Within rigid-ion Morse (force field), Ba$_3$NiO$_4$ in R$\bar{3}$c (+0.5% (0001) biaxial strain) is found to have a strain-induced change in total energy of 0.376 meV atom⁻¹ and a direction-averaged in-plane stress σ$_{ip}$ (positive for tension) of 0.635 GPa.
TaSi$_4$C$_5$ in P3m1 was studied in PET-MAD-S 1.6 (machine-learned potential) (remark: doubtful: the cell is unstable against strain in DFT), where its incompressibility equals 207 GPa.
Within HISS, Ni$_8$Mg in I4/mmm is found to have a DOS within ~0.2 eV of E$_F$ of 0.246 states/eV per atom, a spin polarisation of the electronic states near the Fermi level of -10.58 % and a largest atomic spin magnetic moment of 0.940 μB.
Rh$_3$Ni$_7$ in C2/m was studied in r²SCAN, where its net magnetization equals 0.85 μB per atom.
Within r²SCAN, SnGe5Se12 in C2 is found to have a cell volume per atom of 31.1 Å^3/atom.
BiSe2 in C2/m (+1.5% biaxial strain in the (001) plane) was studied in GFN1-xTB (tight binding), where its strain-induced change in total energy equals 4.677 meV atom⁻¹ and its direction-averaged in-plane stress σ$_{ip}$ (positive for tension) equals 2.074 GPa.
Within MACE-MPA-0 (machine-learned potential), Sn$_3$FeNi$_{12}$ in P4/mmm is found to have a formation energy from the elements of -0.15 eV atom⁻¹.
Within r²SCAN, RhPd$_3$ in Pmmn (remark: doubtful: the run may have ended in a false, metastable or unconverged electronic or spin state) is found to have a net magnetization of 0.00 μB per atom.
Te$_2$Se in R3m (-2.4% (0001) biaxial strain) was studied in r2SCAN+D3(BJ), where its strain-induced change in total energy equals 9.466 meV atom⁻¹ and its direction-averaged in-plane stress σ$_{ip}$ (positive for tension) equals -2.111 GPa.
MgCd$_4$Zn$_2$Te$_7$ in Imm2 (-2% uniaxial deformation along [100]) was studied in HSE, where its calculated direct band gap equals 1.770 eV.
Within MACE-MPA-0 (machine-learned potential), CaMgS2 in Pmmn is found to have a cell volume per atom of 21.8 Å^3/atom.
ScPt$_2$Co in P4/mmm was studied in DFT-LDA, where its net magnetization equals 0.37 μB per atom.
Pb$_2$ZnTe$_3$ in Immm was studied in r²SCAN, where its cell volume per atom equals 31.1 Å^3/atom.
MnZn$_{12}$ in Im$\bar{3}$ was studied in HSE (remark: doubtful: it includes the strain energy of another functional's geometry), where its formation energy from the elements equals 0.09 eV atom⁻¹.
Within HSE, MgPbMn2Te4 in R3m (remark: not the ground state) is found to have a net magnetization of 1.25 μB per atom.
Al$_3$NAs$_2$ in P$\bar{3}$m1 was studied in r²SCAN (remark: doubtful: the cell is unstable against strain in DFT), where its second-order elastic constant C$_{11}$ equals 60.49 GPa, its second-order elastic constant C$_{12}$ equals 207.7 GPa, its second-order elastic constant C$_{13}$ equals 83.01 GPa, its second-order elastic constant C$_{33}$ equals 205.6 GPa and its second-order elastic constant C$_{44}$ equals 41.45 GPa.